When MnIr2Co (P4/mmm) is calculated with HSE06 hybrid DFT, the net magnetization is 1.28 Bohr magnetons per atom.
When a sheet of Po₂Bi₂S (parallel-stacked bilayer, Po on top of Po) is calculated with HSE12, the electron affinity is 4.20 eV.
When Ni₃Au (C2/m) is calculated with DFT-LDA (remark: doubtful: it includes the strain energy of another functional's geometry), the heat of formation is 0.17 eV/atom.
We ran MACE-MPA-0 (machine-learned potential) on Ti2CuAl2 (I4mm) and found that its elastic stiffness c44 is 111.2 GPa, its highest zone-center phonon frequency of the computed cell is 291.3 1/cm, its VRH Poisson's ratio is 0.275, its longitudinal sound velocity vl (polycrystalline) is 6.911 km/s, its S-wave velocity of the polycrystalline material is 3.849 km/s and its θD from elastic constants is 516.0 K.
We ran SevenNet-l3i5 (machine-learned potential) on Pd₄Ag₂AlGa (Pmmm) ((2,2) superlattice) and found that its heat of formation is -0.57 eV/atom.
We ran MACE-MPA-0 (machine-learned potential) on FePt₄Pd₃ (I4/mmm) and found that its heat of formation is -0.13 eV/atom.
We ran PBEsol+D3(BJ)-ATM on TiNbC (P3m1) ((1,1) superlattice) and found that its atomic volume is 12.9 Å³/atom.
When SrMg₂Sn₂ (I4/mmm) is calculated with PET-OMat-S (machine-learned potential), the G_VRH is 18.60 GPa, the Hill-averaged Young's modulus is 47.74 GPa, the elastic stiffness c11 is 66.46 GPa, the elastic stiffness c12 is 15.09 GPa, the elastic stiffness c13 is 25.14 GPa and the elastic stiffness c33 is 67.26 GPa.